{"formula": "Ni9Sn4Te8", "sg": "P63/mmc", "case": "(0001)-oriented surface", "xc": "the study of adsorption in HSE06+D4 (starting from r2SCAN's structures)", "ΔE_ads(COOH) at the HSE06-D4 level [eV]": -1.00, "ΔE_ads(HCOO) at the HSE06-D4 level [eV]": -1.20, "COOH adsorption energy minus HCOO adsorption energy using HSE06 with Grimme's D4 dispersion correction [eV]": 0.20}